{"formula": "L10 PtPd", "xc": "PBE", "V/N [Å3/atom]": 15.4}